Calculated properties

## MoW2Ta in No. 44
optB86b-vdW results
remark: doubtful: it includes the strain energy of another functional's geometry
formation enthalpy: -0.09 eV/atom